Computed values

HfZrNbS6, neutral Nb-on-Zr antisite (Nb_Zr) in a sheet, 36-atom supercell, referenced to the pure elements
functional: r2SCAN
E_f: 1.7 eV

ZrAuCu4 in F-43m, #216, neutral vacancy on the Au sublattice (V_Au), 24-atom supercell, referenced to the pure elements
functional: HSE06
remark: doubtful: it includes the strain energy of another functional's geometry
E_f: 3.0 eV